Simulation summary

## Sr₂Cu₂O₅ (space group Pbam)
DFT (r2SCAN) results
volume per atom: 12.3 Å3/atom